Formula  Space group  Case  Functional  First-inflection energy of the nitrogen K absorption edge with a full 1s core hole [eV]  N K-edge first-peak energy with a full core hole [eV]  σ_abs at the first N K-edge XAS peak (FCH) [Mb]  Photon energy of the most intense N 1s NEXAFS resonance with a full core hole [eV]
Be2CON2  Pmc2_1, no. 26  element: N, hole: whole  r²SCAN, with a whole hole  399.4  405.5  1.924  405.5